Simulation summary

## Ag<sub>16</sub>TlB<sub>15</sub>Se<sub>32</sub> [I-4, tetragonal]
r²SCAN results
net moment: 0.00 μB/atom

## orthorhombic perovskite ScSmO<sub>3</sub>
r²SCAN results
remark: 4f moments left out
net moment: 0.00 μB/atom

## CaCo2B6 [Immm]
r²SCAN results
net moment: 0.00 μB/atom

## Zn2GaO2N [P63mc]
HSE06 results
net moment: 0.00 μB/atom